DFT results

crystal & space group & case & theory & remark & result \\
\hline
LaFe$_{2}$Si & P6$_{3}$/mmc, no. 194 & - & optPBE-vdW & - & density of states within about 0.2 eV of the Fermi level 0.649 states/eV per atom; spin polarisation near the Fermi level 5.70 %; largest spin moment on one atom 1.375 μB \\
ordered Zr$_{0.25}$Ti$_{0.75}$Se$_{2}$ & R$\bar{3}$m, no. 166 & - & HSE06 & doubtful: it includes the strain energy of another functional's geometry & formation energy -1.33 eV/atom \\
Pt$_{2}$NiPdGe$_{2}$ & P$\bar{4}$m2, no. 115 & - & LDA & doubtful: it includes the strain energy of another functional's geometry & formation energy -0.40 eV/atom \\
CsVCl$_{3}$ & P6$_{3}$/mmc, no. 194 & ε$_{biax}$ = +1% in the (0001) plane & PBEsol & doubtful: the run may have ended in a false, metastable or unconverged electronic or spin state & net magnetic moment 0.45 μB/atom \\
CoAg & R-3m & - & PBEsol+DMFT & - & largest lasting moment of a d shell in the paramagnet 1.472 μB; largest instantaneous moment of a d shell 1.812 μB; mass enhancement of the quasiparticles 5.716 \\
Nb$_{2}$VCr & P4/mmm, no. 123 & constrained to the Nb$_{2}$VMo lattice & MACE-MPA-0 (machine-learned potential) & - & shear modulus (Hill average) 22.40 GPa; Young's modulus (Hill average) 63.48 GPa; elastic constant C11 238.6 GPa; elastic constant C12 73.18 GPa; elastic constant C13 77.20 GPa; elastic constant C33 219.4 GPa \\
CoPt2Pd3 & R32 & - & SevenNet-0 (machine-learned potential) & - & bulk modulus 184 GPa \\
Hf$_{2}$CoIn & P4/mmm, no. 123 & antiferromagnetic order between adjacent (001) planes & r²SCAN & - & density of states within about 0.4 eV of the Fermi level 0.715 states/eV per atom; largest spin moment on one atom 1.225 μB \\
Cs2PbZn2S4 & C2/m & +1.6% biaxial strain in the (001) plane, other dimensions held & r2SCAN-L & - & mean electron effective mass 0.54 m_e \\
CuYS2 & P-4m2 & - & vdW-DF2 & - & formation energy -1.51 eV/atom \\
SnSc$_{2}$Se$_{2}$Te$_{2}$ & P1, no. 1 & - & SevenNet-0+D3(BJ) (machine-learned potential) & - & shear modulus (Hill average) 16.30 GPa; Young's modulus (Hill average) 42.99 GPa; highest zone-centre vibration of the computed cell 215.5 cm⁻¹; energy relative to the Imm2 order -19.96 meV/atom; Poisson's ratio (Hill average) 0.318; longitudinal speed of sound in a polycrystal 3.356 km/s \\
Ba$_{2}$AuSe$_{2}$Br & R$\bar{3}$m, no. 166 & - & SCAN & - & volume 38.5 Å³/atom \\